Computed values

## CCC(ads) → C2(ads) + C(ads) on mixed-terminated (Al/Rh) RhAl(110)
RPBE//rev-vdW-DF2 results
remark: not checked against measurements
reaction energy at infinite separation of the adsorbed species: 0.18 eV

## HfZrO4 [Cmmm], N atom occupying an O lattice site (N_O), 4g site, 1 × Hf + 2 × Zr at avg. 2.10 Å
DD-RSH-CAM results
remark: a further charge may be stable; this method missed its lab check
most positive stable charge: 5 e
lowest stable charge state: -1 e

## O vacancy near the amorphous HfO2/amorphous In3GaZn2O8 interface, site in the amorphous HfO2 film, 5.5 Å off interface 2, CN = 3 (Hf)
HISS results
remark: one site in one model; shallow levels aren't counted; a lower structure may be missing
charge state stable throughout the band gap of amorphous In3GaZn2O8: 2 e

## Cu [Fm-3m], F trapped at a vacancy, vacancies in equilibrium, under 1 bar each of HF and H2, if no compound forms
PBEsol on rescaled r2SCAN geometries results
remark: not checked against measurements; it has a very soft mode at the vacancy, so its vibrations are rough
log₁₀ c_eq (dissolved F atoms per host atom, T = 100 °C): -34.3
log₁₀ c_eq (dissolved F atoms per host atom, T = 400 °C): -20.0
log₁₀ c_eq (dissolved F atoms per host atom, T = 800 °C): -13.2

## anatase TiO2 [I41/amd], interstitial Ni (Ni_i)
r2SCAN with HSE06 band edges results
remark: a lower state may be missing; less sure for a partly filled d or f shell; the host's gap is unsure
ε(4+/3+) − E_v: 0.94 eV
E_c − ε(4+/3+): 2.69 eV
ε(3+/2+) − E_v: 1.72 eV
E_c − ε(3+/2+): 1.91 eV
ε(2+/+) − E_v: 2.85 eV
E_c − ε(2+/+): 0.78 eV

## (101) surface of α-cristobalite SiO2 with 4.9 Q³ silanols per nm², reaction O-SiH2(NEt2)* + NH2 → O-SiH(NEt2)* + NH3 (hydrogen abstraction by a radical; following O-H* + SiH2(NEt2)2 → O-SiH2(NEt2)* + HNEt2; the grafted Si is bonded to one O of the surface), 1.63 nm² supercell
HSE06-D3(BJ)//r2SCAN+rVV10 results
remark: not checked against measurements
reaction energy with reactants and products at infinite separation: -0.82 eV
relative energy of the adsorbed product state before desorption (separated reactants = 0): -1.37 eV
desorption energy of the gas-phase product: 0.55 eV

## α-Al2O3, vacancy-Si pair (V_O–Si_Al), lowest-energy configuration for each charge state
DD-r2SCAN results
remark: not checked against measurements
ε(-/2-) − E_v: 8.11 eV
rate of change with pressure of E_T − E_V for the (-1/-2) level: 32 meV/GPa
pressure coefficient of E_C − ε(-1/-2): 18 meV/GPa

## Al3Sc [Pm-3m], Ir diffusing by the vacancy mechanism, substitutional on the Al site, paired with an Al vacancy, chemical potentials limited by the elemental phases or spontaneous vacancy formation, competing compounds neglected
optB86b-vdW on r2SCAN geometries results
remark: the same calculation in r2SCAN missed its lab check; diffusion in real samples may be far faster
Al-rich activation energy for diffusion via equilibrium vacancies: 3.35 eV
Sc-rich activation energy for diffusion via equilibrium vacancies: 2.71 eV

## amorphous InGaZnO4 with 6.9 OH per nm², C atom (in CO; bonded to O, and to O and In of the surface) of reacted CO (turned into CHO2 (with OH from the slab, on In and Zn)), coverage 0.86 per nm²
r2SCAN ΔSCF on r2SCAN+rVV10 geometries results
remark: not checked against measurements; one small patch, and a learned potential made the glass; the surface is metastable, as it has a lower form; other products may be lower
C 1s binding-energy shift excluding final-state relaxation, relative to C bound to O in gaseous CO: 0.72 eV

## rearranged form of bare monoclinic HfO2(001), after replacing 2.8 O per nm² by S, reaction O(surface) + H2S(g) → S(surface) + H2O(g), 1.05 nm² surface cell
HSE06//r2SCAN+rVV10 results
remark: not checked against measurements
mean ΔE_rxn from zero up to this coverage: -0.24 eV
mean energy change of the reaction on going from 0.9 nm⁻² to this coverage: -0.21 eV

## amorphous In-Ga mixed oxide with a molar In-to-Ga ratio of 1:1, O atom (bonded to 3 In and 1 Ga; 3.07 Å from the defect) at an O vacancy holding two H (charge +2; as one H on metal and a hydroxyl; the missing O was bonded to 1 In and 2 Ga; nearest metals Ga at 1.8 Å, Ga at 1.9 Å, In at 2.4 Å, Ga at 3.4 Å and In at 3.8 Å)
HSE06 on r2SCAN geometries results
remark: such values missed their lab check; a learned potential made the glass; the sign means little, as η is near 1
C_Q(¹⁷O): 2.36 MHz

## a-InGaZnO (In:Ga:Zn = 4:2:3), O atom (bonded to 2 In and 2 Zn at 1.91 to 2.16 Å), pristine structure from quench run 4
HSE06 on r2SCAN geometries results
remark: such values missed their lab check; a learned potential made the glass
C_Q(¹⁷O): -1.60 MHz

## Y3Ir [Pnma], r2SCAN structure, axes c < a < b
r2SCAN + Boltzmann transport with a constant mean free path results
remark: this method missed its lab check; a component's sign depends on the scattering that is assumed; the bands' parts of the mean Hall coefficient nearly cancel, so unequal scattering could change even its sign
ordinary low-field Hall coefficient R_H for B ∥ a at 295 K (negative for electrons): 5.03 ×10⁻¹⁰ m³/C
weak-field ordinary Hall coefficient at 295 K with the magnetic field along the b axis: -1.07 ×10⁻¹⁰ m³/C
low-field ordinary Hall coefficient R_H at 295 K for B ∥ c: -2.71 ×10⁻¹⁰ m³/C
orientation-averaged normal Hall coefficient at 295 K (low field, negative for n-type conduction): 0.414 ×10⁻¹⁰ m³/C

## 4H-SiC, Cl atom occupying a C lattice site (Cl_C), 4H polytype, charge 0, spin 1/2, on the hexagonal site of C, about Cs symmetry, nucleus: Si with 3 C at 1.83 Å, 1 Cl at 2.51 Å and 3 Si at 2.63 to 2.64 Å, with the most spin
HSE results
remark: the isotropic part lacks core polarization
²⁹Si A-tensor principal component of least magnitude: -99.1 MHz
²⁹Si A-tensor principal component of second-largest magnitude: -99.1 MHz
largest-magnitude principal value of the ²⁹Si hyperfine tensor: -240 MHz

## amorphous Ta2O5 with 4.7 OH per nm², reaction O-H* + Ta(NMe2)5 → O-Ta(NMe2)4* + HNMe2 (first ligand exchange), 1.27 nm² cell
rev-vdW-DF2//r2SCAN+rVV10 results
remark: not checked against measurements; one patch of a glass that a learned potential made
precursor-state adsorption energy before reaction (negative = bound): -1.09 eV
energy of the separated products relative to the separated reactants: -1.56 eV
energy of the separated products relative to the separated reactants, at the best site found: -1.67 eV
energy change from separated reactants to products still adsorbed on the surface: -2.43 eV
desorption energy of the gaseous product: 0.86 eV

## wurtzite GaN [P63mc], interstitial W, net spin 1 μB at charge +5 and 0 μB at charge +4
DD-r2SCAN results
remark: an unsure charge correction; such values missed their lab check
E_em^vert (e⁻ capture, initial q = +5): 2.42 eV
vertical optical ionization energy, hole to the valence band, initial charge state +5: 1.27 eV

## single Ru adatom on one layer of pseudomorphic Ag on Mo(110)
transition-state theory on PBEsol with r2SCAN+rVV10's prefactor results
remark: not checked against measurements; the clean slab's structure differs between functionals; the added element's arrangement is assumed
hop frequency per pathway in the easiest direction at 25 °C: 1e+06 s⁻¹
hop frequency per pathway in the easiest direction at 100 °C: 1.9e+07 s⁻¹
hop frequency per pathway in the easiest direction at 250 °C: 5.5e+08 s⁻¹
hop frequency per pathway in the easiest direction at 400 °C: 3.5e+09 s⁻¹

## α-PbO2 phase of TiO2 with 1 Ta substituting for Ti and 1 N for O per 8-formula-unit cell, most favorable arrangement found, no external stress
HSE06 on r2SCAN+rVV10 geometries results
remark: the same calculation in r2SCAN+rVV10 missed its lab check; these methods wrongly put other TiO2 phases below rutile; the α-PbO2-type cell's phonons weren't tested
total energy with respect to the rutile phase: -5.1 meV per formula unit

## single interstitial Cu atom in a-LaAlO3, in the +2 charge state, mean over the most stable site of each cell
r²SCAN results
remark: a learned potential made the glass
net atomic charge of Cu from Bader analysis: 1.08 e
total spin magnetic moment: 1 μB

## formation of ZrF3(OOH) and Zr(OH)3(NH2) from H2O2 and Zr(OH)3(NHZrF3) in aqueous solution, in pure water, 1 M undissociated molecules, continuum solvation only
ωB97M-V/SMD//B3LYP-D4 results
remark: checked against only a few measurements
ΔG_rxn at 25 °C: -64.5 kJ/mol
reaction electronic energy: -74.9 kJ/mol

## first intermediate in the aqueous oxidation of the Si-Si bond of SiH(OH)-Si on an edge of a ten-atom cage cut from silicon and capped with H, as on a (100) face (a cluster model of silicon) by H2O2, 3 further explicit waters, etchant at 1 mol/L, multistep oxidation; at this point: adduct
ωB97M-V/SMD//B3LYP-D4 results
Wiberg bond order (WBO) of the silicon–silicon bond to the leaving group: 0.91
intrinsic atomic orbital partial charge on the central silicon atom: 0.80 e
q_IAO(leaving Si): -0.01 e

## thermal ALD of Mo3Si on Si-terminated Mo3Si(110) from Mo(C6H6)2, then SiH3CH3, doses: 10 Pa for 2 s then 100 Pa for 10 s, with 5 s purges
a mean-field microkinetic model on optB88-vdW//rev-vdW-DF2 (worse than guessing on published processes) results
remark: this model missed its lab check; the model has no sink for the precursor's carbon, so any that stays limits growth; no growth of Mo3Si, with solid C favoured; that may be false, as this functional puts deposition too far uphill; not yet steady
net Mo growth per cycle at 200 °C: 0.00 atoms/nm²
net Si growth per cycle at 200 °C: 0.00 atoms/nm²

## Al in place of one Ir atom 0.3 Å below the Al/Ir-terminated IrAl(110) surface
r2SCAN+rVV10 on rescaled rev-vdW-DF2 geometries results
remark: the same calculation in rev-vdW-DF2 missed its lab check on pure metals
substitution energy E_sub (Al on the Ir site, elemental solid reference states): 0.29 eV
impurity segregation energy, E(this site) − E(same site type 4.4 Å deep): -1.68 eV

## one N2 molecule on free-standing monolayer 1H-MoS2 with one S vacancy in the upper face, in its physisorption well on the upper side
r2SCAN+rVV10 results
height of its centre of mass above the sheet's mid-plane: 4.15 Å
radial distance of the mass center from the surface normal through the defect center: 0.33 Å
acute angle between the molecule's axis and the sheet's normal: 69 degrees
Bader charge of the molecule: -0.02 e
shortest N(molecule)–S(sheet) distance: 3.61 Å
shortest N(molecule)–Mo(sheet) distance: 4.25 Å